Computed values

According to r2SCAN meta-GGA, a pair made of a Ca substitutional on Al and H in an interstitial position in corundum (Al2O3) (lowest-energy configuration for each charge state) (remark: the supercell may bias an open shell's anisotropy; not checked against measurements) has a slope of the formation energy with tensile biaxial strain in the (001) plane (charge +1, Fermi level at the valence band top) of -325 meV/%, a slope of the formation energy with tensile strain under uniaxial stress along [100] (charge +1, Fermi level at the valence band top, minimum over orientations) of -153 meV/% and a slope of the formation energy with tensile strain under uniaxial stress along [100] (charge +1, Fermi level at the valence band top, maximum over orientations) of -72 meV/%.